Calculated properties

According to PBEsol (partly with r2SCAN force constants) + T-matrix, a Cu_i center in α-gallium nitride (charge +1) (remark: not checked against measurements; the defect's scattering is probably a little low; a charged defect's resonance can depend on the cell's size) has a lowest resonance frequency in phonon scattering from the phase shifts, including broad resonances of 2.7 THz.

According to HSE06-D3(BJ)//r2SCAN+rVV10, the reaction N-H* + Mg(EtCp)2 → N-Mg(EtCp)* + EtCpH (first ligand exchange) on NH2/NH-terminated β-Si3N4(0001) (6.0 and 6.0 nm⁻², respectively) (1.50 nm² cell) has a slab LUMO energy relative to vacuum after the reaction step (any gaseous product removed) of -1.18 eV.

At the r2SCAN on HSE06 geometries level, a Zn_Si center in β-silicon carbide (3C polytype, charge -1, spin 1/2, about C3v symmetry, nucleus: C with 4 Si at 1.88 to 1.90 Å, 2.93 Å from the atom with the most spin, mean of 3 alike) shows a ∫(ρ↑ − ρ↓) dV over the atom's Voronoi cell of 0.046 electrons.

At the r2SCAN on r2SCAN+rVV10 geometries level, a Cl atom (in Cl2MoO; bonded to Mo) of the adsorbed product of the step MoO2Cl2 → MoOCl2* + O* on pristine Ir(111) (coverage 0.98 per nm²) (remark: the product may have lower forms) shows a Bader charge on Cl in the ground state of -0.48 e, a Q_Bader of Cl (final state, incl. core-hole charge) of 0.04 e and a number of electrons gained by the adsorbate on core-hole formation from Bader analysis, which overestimates the charge transfer of 0.80.

According to ωB97M-V//ωB97X-D3(BJ), gaseous Co(Me-amd)(HCOO) (Me-amd: N,N'-dimethylacetamidinate) has a ground-state spin multiplicity of 4.

According to LDA, the 16-formula-unit anatase TiO2 supercell with 1 S substituted for O (stress-free, space group Pm, the ideal anatase cell's axes a ≤ b) (remark: the same calculation in PBEsol on the r2SCAN+rVV10 structure missed its lab check; functionals give different space groups) has an ε∞ along a of 6.97, a high-frequency dielectric constant along b of 7.38 and an optical dielectric constant along the c axis of 6.55.

According to PBEsol ΔSCF on r2SCAN+rVV10 geometries, a surface O atom (bonded to 2 Al, and to Al of the adsorbate; level with the adsorbate-free surface's top heavy atom; one of 2 alike) beside the adsorbed product of the step (O)2AlMe* + H2O → (O)2Al(OH)* + CH4 (earlier: AlMe3 monomer binds at O-H and loses Me as CH4, then the grafted group loses Me as CH4 to another O-H) on hydroxyl-terminated α-Al2O3(0001) at a bridging OH coverage of 15.3 nm⁻² (coverage 0.73 per nm²) (remark: its lab check passed, but had no case like this; the product may have lower forms) has an EB(O 1s) (adsorbate-free surface E_vac = 0, calibrated to one experimental line) of 534.30 eV and an O 1s binding energy shift relative to the substrate peak of -0.04 eV.

At the HSE06 level, a Mo_Ga center in β-gallium oxide (charge 0, spin 3/2, on the Ga site with 6 O at a mean 2.00 Å, about Cs symmetry) shows a sum of Ga atomic spin populations of 0.06 electrons, a sum of Mo atomic spin populations of 2.45 electrons and a sum of O atomic spin populations of 0.48 electrons.

At the CCSD(T)//ωB97X-D3(BJ) level, the gas-phase dissociative ionization e⁻ + HfF3(NMe2) → HfF3 + NMe2⁺ (rearranged) + 2 e⁻ (remark: not checked against measurements) shows a 0 K thermochemical limit for the reaction of 9.90 eV.

At the r2SCAN level, an O atom (bonded to 3 In and 1 Zn; 2.84 Å from the defect) at interstitial H (charge +1; as a hydroxyl; nearest metals In at 2.6 Å, In at 2.7 Å, In at 2.7 Å, Zn at 2.8 Å and In at 2.9 Å) in amorphous In-Zn oxide (In:Zn = 2:1) (remark: not checked against measurements; a learned potential made the glass; includes a lasting rearrangement of the glass; without the cell's charged background, about 0.2 eV higher per unit of positive charge; with the core hole its sign may differ) shows an initial-state ΔBE(O 1s) vs. the O mean in the defect-free film of -0.27 eV and an initial-state O 1s core-level binding energy shift relative to the same atom in the defect-free structure of -0.02 eV.

At the rev-vdW-DF2//r2SCAN+rVV10 level, the reaction Cr* + F* + SiCl4(g) → CrCl* + SiFCl3(g) at a top Cr atom (originally bonded to 5 F) on CrF3(01-12) at its fivefold site (1.27 nm² cell) (remark: not checked against measurements; a state may be metastable; its electronic state is in doubt) shows an energy of reaction for ligand uptake of -0.65 eV.

According to PBEsol, the band of the bend of CH bonded to two C, Pt and Ru (mixed with the C-C stretch of CH bonded to two C, Pt and Ru; the 5th highest in wavenumber of 8 such; 2 modes per cell) at the reacting site after the step Pt(MeCp)Me3 → C9H15Pt* + H* (Pt(MeCp)Me3 dissociates at a C-H bond of the ring's methyl) on bare Ru(0001) surface (1.0 nm² cell) (remark: not checked against measurements; the product may have lower forms) has an absolute IR intensity A per cell (E-field perpendicular to the surface) of 2.5 km/mol.

According to RPBE, Al diffusion along the Σ5 (310)[001] symmetric tilt grain boundary in bcc Mo (remark: the same calculation in r2SCAN missed its lab check) has an Arrhenius activation energy for diffusion along [001], including any point-defect formation term of 2.54 eV, an Arrhenius activation energy for diffusion along [1-30], including any point-defect formation term of 2.54 eV, a minimum activation energy over directions, referenced to bulk diffusion of -1.44 eV and an Ea,gb(min) − Ea,bulk + ΔE_seg of -1.56 eV.

According to HSE06-D3(BJ)//r2SCAN+rVV10, the reaction Zn* + 2 F* + 2 Si(CH3)3(OCH3)(g) → Zn(OCH3)2(g) + 2 SiF(CH3)3(g) at the added Zn atom (originally bonded to 5 F) on ZnF2(110) with a single ZnF2 unit added (1.65 nm² cell) (remark: r2SCAN+rVV10 missed its lab check on which materials etch) has an energy change of the overall reaction per etched atom of 1.91 eV.

At the DD-PBE0 on r2SCAN+rVV10 geometries level, (Nd, Ta) co-doped rutile TiO2 with 1 Nd and 1 Ta on Ti sites in 16 formula units (lowest arrangement found, stress-free, space group Cm) (remark: not checked against measurements; the rutile cell is partly reconstructed; the rutile cell can't hold a distortion that may lower it; 4f levels left out) shows a computed bandgap of 3.11 eV.

At the r2SCAN+rVV10//rev-vdW-DF2 level, the reaction SiCH3* → CH3* + Si* on Si-terminated NbSi2(10-12) precovered with 9.8 C per nm² (1.53 nm² cell) (remark: the same calculation in rev-vdW-DF2 missed its lab check on clean surfaces' barriers; the layer has a lower arrangement that the search missed; the surface itself rearranges; counts from the reactant's rearranged layer; the top may be too high, as its layer is in a higher form than the reactant's; the search may have missed a lower arrangement of the layer; may include a further rebuilding of the surface; the layer is metastable) shows a coverage-induced shift of the transition-state energy from its clean-surface value, both relative to the gas phase of 1.47 eV.